compound & case & functional & remark & ¹⁷O quadrupole coupling C_Q (eQV_zz/h) [MHz] \\
\hline
a-InGaZnO$_{4}$ obtained at a quenching rate of 270 K ps⁻¹ & O atom (bonded to 1 Ga and 2 Zn; 3.64 Å from the defect) at interstitial H (charge -1; as a hydroxyl; nearest metals Ga at 2.4 Å, In at 2.6 Å, In at 2.6 Å, Zn at 3.0 Å and Ga at 3.2 Å) & HSE06 on r2SCAN geometries & such values missed their lab check; a learned potential made the glass; it may ionize in a larger cell; metals trap two of the electrons, and in HSE06 such forms are almost never as stable as charge +1; includes a lasting rearrangement of the glass & -4.59 \\